DFT results

## alpha-silicon nitride, iridium atom occupying a silicon lattice site (IrSi), Wyckoff position 6c, coordinated by 4 N at an average distance of 1.74 Å
HSE06 results
d_min(Ir–N), q = -5: 2.00 Å
off-center displacement of Ir (charge state -5): 0.88 Å